Computed values

Formula & Space group & System & Theory & Self-trapping energy EST [eV] & Et − Ev [eV] & Distortion energy E_dist [eV] \\
\hline
C₁₅H₁₃F & Cc & small hole polaron & r2SCAN+rVV10 & 0.14 & 0.32 & 0.18 \\